Computed values

Ti<sub>4</sub>C<sub>3</sub>S [P6<sub>3</sub>/mmc, #194]
functional: LDA
average DOS within approximately ±0.4 eV of the Fermi level: 0.278 states/eV per atom

K2CdGeSeS3 [Cm, no. 8]
functional: PBEsol+D3(BJ)
remark: doubtful
m<sub>e</sub>*: 0.55 m₀

Pt2AuCu5 [I4/mmm]
functional: r2SCAN
formation energy per atom: -0.1 eV atom⁻¹

Mg<sub>4</sub>BeZnS<sub>4</sub>Se<sub>2</sub> [Amm2, #38]
functional: PET-OMat-S+D3(BJ) (machine-learned potential)
highest Γ-point phonon frequency of the simulation cell: 373.8 1/cm

Ba3Sr3TiO8 [C2/m]
functional: SevenNet-l3i5+D3(BJ) (machine-learned potential)
formation energy per atom: -2.8 eV atom⁻¹

Ru<sub>7</sub>IrSi<sub>8</sub> [Fmmm, #69], neutral missing Ru atom (site 3 of 3), 32-atom cell, from the pure elements
functional: mBEEF
remark: doubtful: it includes the strain energy of another functional's geometry
E<sub>form</sub>: 2.4 eV

Pb3SnS3Se [R3m], (11-20) surface, 10.4 Å film
functional: r²SCAN+SOC
remark: doubtful: it includes the strain energy of another functional's geometry
E<sub>surf</sub>: 0.3 J/m^2

ZrTa<sub>2</sub>SiC<sub>4</sub>(11-20) slab [P3m1, #156], 6.7 Å film
functional: r2SCAN
remark: doubtful: it includes the strain energy of another functional's geometry
E<sub>surf</sub>: 1.7 J/m^2

CsRh<sub>2</sub>As<sub>2</sub>(100) slab [I4/mmm, #139], 8.0 Å film
functional: r2SCAN
average DOS within approximately ±0.2 eV of the Fermi level: 0.701 states/eV per atom

MgLaCu2 [P63/mmc], (10-10) surface, 4.0 Å film
functional: r2SCAN
E<sub>surf</sub>: 1.3 J/m^2

Al2PSb [I-42d], (110) surface, 10.3 Å film
functional: HSE12
computed band-gap energy: 1.5 eV

Cs2Ba3Cu2Sb2S10 [P-1], Ge substituting for Sb, 1 in 4
functional: HSE06
remark: doubtful: it includes the strain energy of another functional's geometry
substitution energy E<sub>sub</sub>: 0.7 eV

Sc<sub>2</sub>N [P6<sub>3</sub>mc, #186]
functional: HSE06
remark: doubtful: it includes the strain energy of another functional's geometry
formation energy per atom: -1.4 eV atom⁻¹

Sc<sub>2</sub>BiSe(10-10) slab [R-3m, #166], 4.6 Å film
functional: PBEsol
computed band-gap energy: 0.0 eV

Ga<sub>3</sub>AlP<sub>3</sub>As [Pmm2, #25]
functional: PET-OMat-S+D3(BJ) (machine-learned potential)
volume: 21 Å^3/atom

1T-NbSe2 [P-3m1], Zr substituting for Nb, 25% Zr
functional: GFN1-xTB (tight binding)
remark: doubtful: it relaxed to a cell whose proportions differ from the given one's by over 8%
average DOS within approximately ±0.4 eV of the Fermi level: 1.100 states/eV per atom